At the Tersoff (force field) level, silica (SiO2) (P6322) (ε_biax = +1.2% in the (0001) plane) shows a strain energy of 1.765 meV per atom and a half-trace of the in-plane stress tensor (compression negative) of 1.452 GPa.

According to PET-OMat-S (machine-learned potential), CoAgK2F6 (Fm-3m) ((001) biaxial strain, ε∥ = +1%, ε⊥ = 0) has a strain energy of 1.115 meV per atom and a half-trace of the in-plane stress tensor (compression negative) of 1.138 GPa.

According to DFT-HSE06, manganese selenide (MnSe) (R-3m) ((0001) biaxial strain, ε∥ = +2%, ε⊥ = 0) (remark: doubtful: it includes the strain energy of another functional's geometry) has a strain energy of -4.717 meV per atom.

According to CHGNet 0.3.0 (machine-learned potential), NbHf5C3N3 (P3m1) ((0001) biaxial strain, ε∥ = +1%, ε⊥ = 0) has a strain energy of 4.663 meV per atom and a half-trace of the in-plane stress tensor (compression negative) of 6.064 GPa.

At the MACE-MPA-0 (machine-learned potential) level, bct Sn (I4/mmm) (-3.6% uniaxial strain along [100], other dimensions held) shows a strain energy of 5.318 meV per atom and a uniaxial tensile stress (negative in compression) of -1.830 GPa.

At the PET-OMAD-S+D3(BJ) (machine-learned potential) level, AlIn2N3 (Cmc21) (-3% [010] uniaxial strain) shows a strain energy of 6.730 meV per atom and a uniaxial tensile stress (negative in compression) of -5.352 GPa.

At the PET-OMat-S (machine-learned potential) level, Ni2Fe3 (P4/mmm) (ε_biax = +1.2% in the (001) plane) shows a strain energy of 2.071 meV per atom and a half-trace of the in-plane stress tensor (compression negative) of 2.351 GPa.

According to rigid-ion Morse (force field), ordered Ge0.25Si0.75O2 (C2) (ε_biax = -1% in the (001) plane) has a strain energy of 0.397 meV per atom and a half-trace of the in-plane stress tensor (compression negative) of -0.477 GPa.